Calculated properties

[ωB97M-V/SMD//B3LYP-D4] the aqueous cleavage of the Si-O bond of SiF3-OSiH3 (a cluster model of SiO2) by HF2⁻, 1 further explicit water, etchant at 1 mol/L, associative path (remark: this method missed its lab check; with so few waters the separated reactants lie too high, so the etchant seems too reactive): ΔE_elec of the first intermediate (adduct) vs. separated reactants = -85.2 kJ/mol, ΔE_el(TS2, Si–O formation) vs. separated reactants = -63.7 kJ/mol, INT2 (adduct) electronic energy relative to infinitely separated reactants = -84.5 kJ/mol, TS3 ΔE_el vs. isolated reactants (Si-O breaking, 2 H transfers) = -63.3 kJ/mol, electronic energy of the product complex relative to the isolated reactants = -109.4 kJ/mol